Calculated properties

Formula & System & Functional & Remark & Quadrupole coupling C_Q of ¹⁷O [MHz] \\
\hline
amorphous form of InGaZnO4 & O atom (bonded to 1 Ga and 3 Zn; 2.94 Å from the defect) at an O vacancy (charge 0; the missing O was bonded to 3 In and 1 Zn; nearest metals Zn at 1.6 Å, In at 2.0 Å, In at 2.3 Å, In at 2.5 Å and Zn at 3.0 Å) & HSE06 on r2SCAN geometries & such values missed their lab check; a learned potential made the glass & 2.27 \\